First-principles data

| formula | case | method | remark | ¹¹⁵In NMR quadrupolar coupling parameter C_Q [MHz] |
|---|---|---|---|---|
| a-InGaZnO4 cooled at a rate of 3 × 10¹² K/s | In atom (bonded to 6 O; 2.97 Å from the defect) at interstitial H (charge +1; as a hydroxyl; nearest metals Zn at 2.4 Å, Zn at 2.4 Å, In at 2.5 Å, Ga at 2.6 Å and Ga at 2.9 Å) | LAK on r2SCAN geometries | such values missed their lab check, which had only other elements; a learned potential made the glass; includes a lasting rearrangement of the glass | -133 |